Q: What does r²SCAN give for the hafnium-hydrogen pair (Hf(Si)–H(i)) in α-quartz SiO2 (in its lowest form at each charge) (remark: not checked against measurements)?
A: The transition level (+/-) above Ev is 3.95 eV, the pressure coefficient of the energy separation from the VBM up to the (+1/-1) level is 35 meV/GPa and the pressure derivative of the (+1/-1) level depth below the conduction-band minimum is 58 meV/GPa.

Q: What does HSE give for interstitial H near the interface of SiO2 on Ge(001) (1.0 Å into the amorphous SiO2 from interface 2, bonded to 1 O at charge +1, bonded to 1 O at charge -1, Fermi level at the VBM of Ge, against H2 molecules) (remark: one site in one model; the H stays a proton, with its electrons on the stack's own atoms; not checked against measurements)?
A: The formation energy of the defect with charge q = 0 is 0.66 eV.

Task: estimate the HSE06 on r2SCAN geometries result for a Ga atom (neighbours O at 1.84, 1.85, 1.85 and 1.89 Å; nearest metal Zn at 3.19 Å; 4.93 Å from the defect) at an O vacancy holding one H (charge 0; as H on metal; the missing O was bonded to 1 Ga and 3 Zn; nearest metals Zn at 1.8 Å, Zn at 1.9 Å, Ga at 1.9 Å, Ga at 2.9 Å and Zn at 3.0 Å) in amorphous Ga-Zn oxide (Ga:Zn = 1:1) (remark: a learned potential made the glass; it may ionize in a larger cell; this form is never the stable one in HSE06).
Answer: site-projected s spin magnetisation (PAW sphere) 0.008 electrons, p spin population ρp inside the atom's PAW sphere 0.005 electrons and l = 2 spin population in the atom's PAW augmentation sphere 0.001 electrons

Q: What does PBEsol on HSE06 geometries give for substitutional rhenium on the silicon site (ReSi) in beta-Si3N4 [P6_3/m, No. 176] (charge +1, spin 1, about Cs symmetry)?
A: The N↑ − N↓ summed over all N atoms is 0.65 electrons, the N↑ − N↓ summed over all Re atoms is 1.21 electrons and the N↑ − N↓ summed over all Si atoms is 0.14 electrons.

Q: What does LAK on r2SCAN geometries give for a Zn atom (bonded to 4 O; 2.56 Å from the defect) at an O vacancy with one H 2.2 Å away (charge -1; as H on metal; the missing O was bonded to 2 In and 1 Ga; the metals nearest to the vacant site are In at 1.4 Å, In at 1.9 Å, Ga at 2.9 Å, Zn at 3.0 Å and Ga at 3.1 Å) in low-density a-InGaZnO4 model with ρ = 5.53 g·cm⁻³ (remark: such values missed their lab check; a learned potential made the glass; it may ionize in a larger cell; metals trap two of the electrons, and in HSE06 such forms are almost never as stable as charge +1)?
A: The ⁶⁷Zn quadrupole coupling constant (C_Q) is 26.8 MHz.

Task: estimate the LAK on r2SCAN geometries result for a Zn atom (bonded to 4 O; 3.50 Å from the defect) at an O vacancy holding one H (charge -1; as H on metal; the missing O was bonded to 4 Zn; nearest metals Zn at 1.7 Å, Zn at 1.8 Å, Zn at 1.9 Å, Zn at 2.1 Å and Zn at 3.2 Å) in amorphous indium-zinc oxide (1:5 In:Zn) (remark: such values missed their lab check; a learned potential made the glass; it may ionize in a larger cell; metals trap two of the electrons, and in HSE06 such forms are almost never as stable as charge +1; the sign means little, as η is near 1).
Answer: ⁶⁷Zn quadrupole coupling constant (C_Q) 12.9 MHz

Q: What does r²SCAN give for a Ga atom (bonded to 5 O; 3.84 Å from the defect) at interstitial H (charge +1; as a hydroxyl; nearest metals Ga at 2.4 Å, Ga at 2.7 Å, Ga at 2.7 Å, Ga at 3.4 Å and In at 3.5 Å) in amorphous indium gallium zinc oxide with an atomic ratio of In:Ga:Zn = 2:3:1 (remark: such values missed their lab check; a learned potential made the glass)?
A: The quadrupole interaction constant C_Q of the ⁷¹Ga nucleus is -35.6 MHz and the electric field gradient asymmetry parameter is 0.38.

Task: estimate the r²SCAN result for Bi on Ti's site in Ti5Si3 [P63/mcm] (the lowest of the inequivalent sites, rich limits set by the pure elements or spontaneous vacancies, ignoring other compounds) (remark: not checked against measurements).
Answer: dissolution energy of Bi from bulk Bi (Ti-rich) 3.65 eV and dissolution energy of Bi from bulk Bi (Si-rich) 2.35 eV

Q: What does HSE give for a gold interstitial (Au(i)) in wurtzite GaN (charge 0, spin 1/2, about C1 symmetry, nucleus: N with 3 Ga at 1.92 to 1.95 Å and 1 Au at 2.04 Å, 2.7 Å from the atom with the most spin)?
A: The a_iso(¹⁴N) is 32.5 MHz, the ¹⁴N anisotropic hyperfine constant b (A∥ = a + 2b) is 6.04 MHz, the ¹⁴N nuclear quadrupole coupling constant is 1.53 MHz, the asymmetry parameter η is 0.43, the site spin magnetisation (Voronoi-cell integration) is 0.118 electrons and the l = 0 projected spin population in the atom's PAW sphere is 0.012 electrons.

Q: What does transition-state theory on PBEsol with r2SCAN+rVV10's prefactor give for Si/Ta(100) (single adatom) (remark: the same calculation in r2SCAN+rVV10 missed its lab check on barriers; the prefactor is assumed, and may be tenfold off)?
A: The exchange rate per path with a surface atom at 25 °C is 1.3e-28 s⁻¹, the exchange rate per path with a surface atom at 100 °C is 2.1e-20 s⁻¹, the exchange rate per path with a surface atom at 250 °C is 4.6e-11 s⁻¹ and the exchange rate per path with a surface atom at 400 °C is 7e-06 s⁻¹.

Q: What does r2SCAN+rVV10 on r2SCAN geometries give for brittle cleavage along a (111) sheet of Ni solutes occupying Co lattice sites in CoSi2 [Fm-3m, No. 225] (fluorite-type structure, 2.05 Ni per nm² or 1 per 4 primitive cells of the plane, neutral cell, cut between atomic planes 1.53 Å apart, with Si outermost on both sides) (remark: not checked against measurements)?
A: The segregation energy per Ni atom from the bulk to the relaxed fracture surface (negative for an embrittler) is -0.11 eV, the relative shift of the relaxed separation work from the pure-crystal value is -0.9 % and the relaxed W_sep (total for the two surfaces) is 3.81 J/m2.

Task: estimate the r2SCAN ΔSCF result for an In atom (with a share of the trapped electrons; neighbours O at 2.08, 2.11, 2.14 and 2.30 Å; nearest metal In at 2.86 Å; 1.54 Å from the defect) at an O vacancy (charge 0; the missing O was bonded to 4 In; nearest metals In at 1.5 Å, In at 1.9 Å, In at 2.4 Å, In at 2.6 Å and In at 3.7 Å) in amorphous indium gallium zinc oxide with an atomic ratio of In:Ga:Zn = 10:1:1 (remark: not checked against measurements; a learned potential made the glass; includes a lasting rearrangement of the glass).
Answer: In 3d core-level binding energy shift relative to the In average in the defect-free film -0.27 eV

Q: What does LAK on r2SCAN geometries give for a Ga atom (bonded to 4 O; 3.60 Å from the defect) at interstitial H (charge -1; as a hydroxyl; nearest metals Ga at 2.3 Å, Ga at 2.3 Å, Zn at 3.0 Å, Ga at 3.0 Å and Ga at 3.1 Å) in amorphous gallium-zinc oxide (5:1 Ga:Zn) (remark: such values missed their lab check; a learned potential made the glass; the structure isn't a minimum in HSE06; metals trap two of the electrons)?
A: The quadrupole interaction constant C_Q of the ⁷¹Ga nucleus is -16.8 MHz.

Task: estimate the ωB97M-V//ωB97X-D3(BJ) result for the homogeneous gas-phase protolytic reaction between W(CH3)5Cl and HCl producing W(CH3)4Cl2 and CH4 (remark: this method missed its lab check on activation energies).
Answer: enthalpy of activation at 298 K (singlet pathway, from separated reactants) 39.5 kJ mol⁻¹

Task: estimate the r²SCAN result for an O atom (bonded to 4 Zn; 3.46 Å from the defect) at an O vacancy (charge +2; the missing O was bonded to 4 Zn; nearest metals Zn at 2.1 Å, Zn at 2.6 Å, Zn at 2.7 Å, Zn at 2.8 Å and Zn at 3.4 Å) in amorphous gallium-zinc oxide (1:5 Ga:Zn) (remark: not checked against measurements; a learned potential made the glass; without the cell's charged background, about 0.2 eV higher per unit of positive charge; with the core hole its sign may differ).
Answer: O 1s binding energy shift in the initial-state approximation, relative to the O mean in the pristine film 0.24 eV and change in the atom's initial-state O 1s binding energy on introducing the defect 0.11 eV

Task: estimate the r2SCAN+rVV10 result for the etch step (*Ge)2GeI2 + I(g) → (*Ge)GeI3 + *Ge• (I• breaking the Ge-Ge back bond; once the site has reacted with 1 HI) on Ge(111) with one H bonded to every outermost Ge atom (1.25 nm² cell) (remark: without the halogen atom's spin-orbit coupling).
Answer: zero-point vibrational energy correction to the adsorption energy before reaction 0.01 eV

Task: estimate the HSE result for the titanium-oxygen pair (Ti(Hf)–O(i)) in polar orthorhombic HfO2 [Pca2_1, No. 29] (charge +1, spin 1/2, about C1 symmetry, nucleus: O with 3 Hf at 2.05 to 2.13 Å and 1 Ti at 2.70 Å, 2.52 Å from the atom with the most spin) (remark: this charge is never the stable one; the electron may be partly the host's own).
Answer: ¹⁷O principal hyperfine coupling constant (smallest in magnitude) -3.37 MHz, ¹⁷O principal hyperfine coupling constant (middle by magnitude) -3.47 MHz, ¹⁷O HFC principal value Aii (greatest in magnitude) -16.1 MHz and core-polarization contribution to the ¹⁷O isotropic hyperfine coupling constant 3.17 MHz

Q: What does HSE give for substitutional platinum on the hafnium site (PtHf) in ordered Hf0.5Zr0.5O2 [P2_1, No. 4] (an ordered alloy) (remark: a charge may not be stable)?
A: The 0–0 transition energy for hole capture starting from charge state -1 is 2.88 eV, the Franck–Condon shift for hole capture at charge -1 is 1.62 eV, the ⟨ħω⟩ (h⁺ capture, initial q = -1) is 48 meV, the lower limit of the Huang-Rhys parameter for hole capture at q = -1 is 33.8, the classical energy barrier for hole capture by multiphonon emission at charge -1 is 0.25 eV and the peak emission energy Eem for hole capture at charge -1 (if radiative) is 1.26 eV.

Q: What does PBEsol + non-self-consistent spin-orbit coupling on rescaled r2SCAN geometries give for a free-standing (010) slab, 0.99 nm thick, of ZrSi2 [Cmcm, No. 63] (6 atomic layers, both faces Si-terminated and cut 2.14 Å above the next Zr layer, 300 K, current along [001]) (remark: not checked against measurements)?
A: The conductance per unit width in the ballistic limit is 10.1 G₀/nm, the area-normalized ballistic conductance is 0.794 ×10¹⁵ S/m², the area-normalized ballistic conductance relative to bulk is 2.11 and the conductivity relative to bulk at the same constant relaxation time is 1.36.

Q: What does CCSD(T)//ωB97X-D3(BJ) give for the reaction Ta(SH)5(g) + e⁻ → Ta(SH)4(g) + SH⁻(g) (remark: not checked against measurements)?
A: The Eth (thermochemical, 0 K) is 0.32 eV.

Q: What does optB88-vdW//rev-vdW-DF2 give for the cleavage of CH3CH2OH* into CH2CH2OH* and H* on the (111) face of rhodium predosed with 2.5 Me-amd per square nanometre (1.57 nm² cell, Me-amd: N,N'-dimethylacetamidinate) (remark: the same calculation in rev-vdW-DF2 missed its lab check on clean surfaces' barriers; it binds differently on the clean surface; the clean surface's cell may differ in width)?
A: The change in transition-state energy from the clean surface, with both energies relative to the gas is 0.08 eV.

Q: What does harmonic transition-state theory on rev-vdW-DF2 give for the reaction Si3H8* → SiH3SiH2* + SiH3* on Co/Si-terminated CoSi(100) precovered with 8.5 Cl per nm² (1.17 nm² cell) (remark: this method missed its lab check on clean surfaces' barriers; the surface itself rearranges; no saddle, and the path may rise further)?
A: The log10 of the probability of reaction per impinging gas molecule at 300 °C, provided the layer does not block it is -22.8.

Task: estimate the r²SCAN result for a Si dangling bond (backed by two N and one O) near the interface of SiO2 on Si3N4 (0.7 Å into the amorphous Si3N4 from interface 2, total charge +1, reaction: Si-H → bare Si + H on a nearby anion) (remark: one path at one site in one model; the reactants have a lower arrangement; only H's modes are counted; not checked against measurements).
Answer: change in forward barrier height due to zero-point energy, for hydrogen -0.101 eV, ZPE correction to Ea,fwd with D in place of H -0.071 eV, zero-point shift of the backward barrier, protium -0.149 eV, ΔE_ZPE,rev (D) -0.106 eV, reaction-energy shift from zero-point motion for ¹H 0.049 eV and reaction ZPE change, products minus reactants, with D 0.034 eV

Task: estimate the r²SCAN result for BaTiO3 [P4mm] (tetragonal perovskite structure, in shear on (010) along [101], other stresses relaxed) (remark: in r2SCAN the structure is unstable, or nearly so, even before it's strained; the structure may change to another form before the highest stress).
Answer: bond distance r_Ti–O (bond with the largest elongation, shear strain 31.5%) 3.658 Å, bond distance r_Ti–O (bond with the largest elongation, shear strain 35%) 3.785 Å and bond distance r_Ti–O (bond with the largest elongation, shear strain 35.9%) 3.817 Å

Q: What does a mean-field microkinetic model on RPBE//rev-vdW-DF2 (worse than guessing on published processes) give for thermal ALD of ScSi on Sc/Si-terminated ScSi(010) (axes c < a < b) from Sc(acac)3, then SiH2I2 (doses: 10 Pa for 2 s then 100 Pa for 10 s, with 5 s purges, acac: acetylacetonate) (remark: this model missed its lab check; the model has no silicide that is richer in Si; the precursor already loosens a ligand as it lands; the model has no sink for the precursor's carbon, so any that stays limits growth; some by-products' volatility is assumed; saturation is unsure, as dense layers rebuild the surface; no growth of ScSi, with solid SiC favoured; that may be false, as this functional puts deposition too far uphill)?
A: The net per-cycle Sc growth at 100 °C is 0.00 atoms/nm², the net per-cycle Sc growth at 200 °C is 0.00 atoms/nm², the net per-cycle Sc growth at 300 °C is 0.00 atoms/nm² and the net per-cycle Sc growth at 400 °C is 0.00 atoms/nm².

Q: What does HSE06 on r2SCAN geometries give for an In atom (bonded to 5 O; 3.92 Å from the defect) at interstitial H (charge -1; as H on metal; nearest metals In at 1.8 Å, In at 1.9 Å, Zn at 2.8 Å, Ga at 2.9 Å and Zn at 3.2 Å) in amorphous indium gallium zinc oxide with an atomic ratio of In:Ga:Zn = 5:1:3 (remark: such values missed their lab check, which had only other elements; a learned potential made the glass; usually not the lowest form at this charge; the sign means little, as η is near 1)?
A: The ¹¹⁵In quadrupole coupling C_Q (eQV_zz/h) is -267 MHz.

Task: estimate the HISS result for Mn at the Y position in cubic yttrium oxide (6-fold O-coordinated Y site, mean distance 2.28 Å, total magnetic moment 3 μB for q = +1 and 4 μB for q = 0) (remark: such values missed their lab check).
Answer: emission FWHM at 0 K for electron capture in charge state +1 0.69 eV

Q: What does TASK give for V_Ga near the SiO2/Al0.25Ga0.75N interface on the polar faces of Al0.25Ga0.75N (5.8 Å into the Al0.25Ga0.75N from interface 1, the metal face, (0001), of Al0.25Ga0.75N against SiO2, at a site bonded to 4 N) (remark: one site in one model; a metastable level in HSE06; a broken-symmetry spin state; the same calculation in HSE06 missed its lab check)?
A: The +1/0 trap level above the Al0.25Ga0.75N valence band edge is 0.26 eV.

Task: estimate the DD-r2SCAN result for substitutional beryllium on the boron site (BeB) in hexagonal BN (net spin 1 μB at charge 0 and 0 μB at charge -1) (remark: such values missed their lab check).
Answer: vertical luminescence energy for conduction-band electron capture, initial defect charge 0 4.97 eV, vertical photoionisation energy for electron release from charge state -1 5.91 eV, vertical emission energy for radiative capture of a hole by the defect in charge state -1 0.83 eV and E_opt (vertical), hole photoionization to the valence band from charge 0 1.77 eV

Task: estimate the PW6B95-D3(BJ)//ωB97X-D3(BJ) result for the vapor-phase conversion of Ru(PF3)4 into RuH(CH3)(PF3)4 via CH4 oxidative addition (remark: the same calculation in ωB97M-V missed its lab check on transition metals' reaction enthalpies).
Answer: enthalpy of reaction at 298 K -53.6 kJ mol⁻¹

Task: estimate the HSE06 on r2SCAN geometries result for an O atom (bonded to 2 In and 2 Ga at 1.91 to 2.39 Å) in amorphous In-Ga oxide (In:Ga = 1:2) (defect-free, quenched sample 3) (remark: such values missed their lab check; a learned potential made the glass).
Answer: ¹⁷O quadrupole coupling C_Q (eQV_zz/h) 2.93 MHz

Task: estimate the transition-state theory on RPBE result for a single Al adatom at an A step (with a square microfacet) of Co(0001) (remark: the same calculation in r2SCAN+rVV10 missed its lab check on barriers; the prefactor is assumed, and may be tenfold off).
Answer: kex,down per path (T = 25 °C) 280000 s⁻¹, kex,down per path (T = 100 °C) 6.8e+06 s⁻¹, kex,down per path (T = 250 °C) 2.5e+08 s⁻¹ and kex,down per path (T = 400 °C) 1.9e+09 s⁻¹